According to optB86b-vdW, substitutional Ir on the Mg site (IrMg) in MgCu2SiS4 (Pmn21) (site fraction 1/4) (remark: doubtful: it includes the strain energy of another functional's geometry) has a substitution energy of 4.7 eV.
According to DFT-PBEsol, a two-dimensional (2D) nanosheet of TaSn3S6Se2 (remark: doubtful) has a work function of 5.4 eV.
According to DFT-HSE06, a (010)-oriented film of Au6Ag5Sn (t_film ≈ 9 Å, surface ∥ parent {11-20}_hex, Pd replacing the outermost Ag) has a work function of 4.9 eV.
According to vdW-DF2, IrRhNi2Al4(11-20) (R-3m) (6.2-Å-thick slab) has a calculated band gap of 0.0 eV.